HSE gives Zn₃Ba (space group P4/mmm) a calculated electronic band gap of 0.0 eV.

HSEsol gives La2NiGa3 (space group Pmm2) a calculated electronic band gap of 0.0 eV.

ωB97X gives ZnSiN2 (space group R3m) (-0.5% biaxial strain in the (10-10) plane) a calculated electronic band gap of 7.3 eV.

GGA-PBEsol predicts that CsC2O2 (space group C2/m) (+1.2% uniaxial strain along [010]) has a calculated electronic band gap of 2.7 eV.